DFT results

r2SCAN meta-GGA gives hexagonal Y₈Cu (P6̄2m, #189) an elastic tensor component C11 of 78.6 GPa, an elastic tensor component C12 of 28.3 GPa, an elastic tensor component C13 of 23.9 GPa, an elastic tensor component C33 of 86.3 GPa and an elastic tensor component C44 of 31.1 GPa.